First-principles data

We ran rev-vdW-DF2 on the reaction SiH4* + I* → SiH3* + HI* on Si-terminated tetragonal MoSi2(112) precovered with 5.6 I per nm² (1.24 nm² cell) (remark: this method missed its lab check on clean surfaces' barriers; the surface itself rearranges; the search may have missed a lower arrangement of the layer) and found that its reverse barrier height, Eb,rev, from products at infinite separation on the surface is 0.94 eV and its ΔEa,app (covered − clean), with gas-phase reference states is 1.31 eV.
We ran optB88-vdW//rev-vdW-DF2 on Si3H8* → SiH3SiH2* + SiH3* on C54-TiSi2(111) (Si-terminated) with 3.7 N(CH3)2/nm² preadsorbed (simulation cell of 1.36 nm² in the surface plane) (remark: the same calculation in rev-vdW-DF2 missed its lab check on clean surfaces' barriers; the layer rearranges into a higher form than its reference, and a lower one may exist; a lower path, on which other bonds change too, may exist) and found that its reverse barrier height, Eb,rev, from products at infinite separation on the surface is 1.25 eV.
When the reaction SiH3CH3* → SiH2CH3* + H* on Ni/Si-terminated NiSi(111) precovered with 1.9 (Cp) per nm² (1.54 nm² cell) is calculated with r2SCAN+rVV10//rev-vdW-DF2 (remark: the same calculation in rev-vdW-DF2 missed its lab check on clean surfaces' barriers), the reverse barrier height, Eb,rev, from products at infinite separation on the surface is 1.50 eV.
We ran RPBE//rev-vdW-DF2 on *N2O → *N2 + *O on CH2CHCH2*-precovered Mo(110), 2.7 CH2CHCH2* nm⁻² (simulation cell of 1.12 nm² in the surface plane) and found that its reverse barrier height, Eb,rev, from products at infinite separation on the surface is 3.02 eV and its transition-state energy referenced to the vapor-phase reactant is -1.97 eV.
We ran rev-vdW-DF2 on the reaction SiHCl3* → SiHCl2* + Cl* on Si-terminated Mo3Si(110) precovered with 7.4 Br per nm² (1.35 nm² cell) (remark: this method missed its lab check on clean surfaces' barriers; an adsorbed state may be short-lived; the barrier may be too high, as the path starts above the reactants' lowest state; the layer rearranges into a higher form than its reference, and a lower one may exist; a lower path may have been missed) and found that its reverse barrier height, Eb,rev, from products at infinite separation on the surface is 0.52 eV.
We ran r2SCAN+rVV10//rev-vdW-DF2 on the reaction Ru(Me-amd)2(CO)2* → Ru(CH3NC(CH3)NCH2)(Me-amd)(CO)2* + H* on Ru(0001) precovered with 12.6 Si per nm² (1.59 nm² cell, Me-amd: N,N'-dimethylacetamidinate) (remark: the same calculation in rev-vdW-DF2 missed its lab check on clean surfaces' barriers; the surface itself rearranges; the layer rearranges into a higher form than its reference, and a lower one may exist; an adsorbed state may be short-lived; the layer has a lower arrangement that the search missed; the search may have missed a lower arrangement of the layer) and found that its reverse barrier height, Eb,rev, from products at infinite separation on the surface is 3.68 eV.
We ran rev-vdW-DF2 on SiHCl3(ads) → SiHCl2(ads) + Cl(ads) on Me-amd-precovered (3.2 nm⁻²) Co/Si-terminated CoSi(100) (1.56 nm² cell, Me-amd: N,N'-dimethylacetamidinate) (remark: this method missed its lab check on clean surfaces' barriers; the layer rearranges into a lower form than its reference; the layer has a lower arrangement that the search missed; the barrier may be too low, as DFT didn't follow the whole path) and found that its reverse barrier height, Eb,rev, from products at infinite separation on the surface is 1.12 eV.
When the reaction H2* → 2 H* on Al-terminated RuAl(100) precovered with 7.4 CH3 per nm² (1.07 nm² cell) is calculated with RPBE//rev-vdW-DF2, the reverse barrier height, Eb,rev, from products at infinite separation on the surface is 1.67 eV, the transition-state energy referenced to the vapor-phase reactant is 1.26 eV and the ΔEa,app (covered − clean), with gas-phase reference states is 0.27 eV.
When the reaction Si3H8* → SiH3SiH2SiH2* + H* on Si-terminated PtSi(011) (axes b < a < c) precovered with 15.8 Si per nm² (1.58 nm² cell) is calculated with optB88-vdW//rev-vdW-DF2 (remark: the same calculation in rev-vdW-DF2 missed its lab check on clean surfaces' barriers; the surface itself rearranges; the layer rearranges into a lower form than its reference; an adsorbed state may be short-lived; the search may have missed a lower arrangement of the layer), the reverse barrier height, Eb,rev, from products at infinite separation on the surface is 2.37 eV.
When the reaction SiH2Cl2* → SiH2Cl* + Cl* on Ni-terminated δ-Ni2Si(100) (axes b < a < c) precovered with 2.9 PF3 per nm² (simulation cell of 1.05 nm² in the surface plane) is calculated with RPBE//rev-vdW-DF2 (remark: the layer rearranges into a higher form than its reference, and a lower one may exist; the barrier may be too low, as DFT didn't follow the whole path), the reverse barrier height, Eb,rev, from products at infinite separation on the surface is 1.08 eV, the transition-state energy referenced to the vapor-phase reactant is 0.33 eV and the ΔEa,app (covered − clean), with gas-phase reference states is 0.66 eV.
We ran RPBE//rev-vdW-DF2 on SiH3Cl(ads) → SiH3(ads) + Cl(ads) on Si-terminated NbSi2(10-12), CH3-precovered at 7.8 nm⁻² (simulation cell of 1.53 nm² in the surface plane) (remark: the surface itself rearranges; the layer rearranges into a higher form than its reference, and a lower one may exist; the barrier may be too high, as the path starts above the reactants' lowest state; may include a further rebuilding of the surface; the barrier may be too low, as DFT didn't follow the whole path) and found that its reverse barrier height, Eb,rev, from products at infinite separation on the surface is 1.24 eV.
We ran optB88-vdW//rev-vdW-DF2 on the reaction WCl6* + Si* → WCl5* + SiCl* on Si-terminated tetragonal WSi2(112) precovered with 14.5 Si per nm² (1.24 nm² cell) (remark: the same calculation in rev-vdW-DF2 missed its lab check on clean surfaces' barriers; the surface itself rearranges; the layer rearranges into a lower form than its reference; the search may have missed a lower arrangement of the layer) and found that its reverse barrier height, Eb,rev, from products at infinite separation on the surface is 2.48 eV.